Simulation summary

r²SCAN predicts that the 193Ir Mössbauer spectrum of tetragonal MgTi2Ir2 (#127) has an electric quadrupole splitting at the iridium nucleus of 1.20 mm/s, a zz component of the Ir electric-field-gradient tensor in its principal axis system of 6.80 ×10²¹ V/m² and an asymmetry parameter η of the Ir EFG tensor of 0.95. r2SCAN+rVV10 with HSE06 band edges predicts that W on S's site in 3R-WS2 (R3m) (site 3a at 0 0 0.42) has an ε(+1/0) − Ev of 0.48 eV.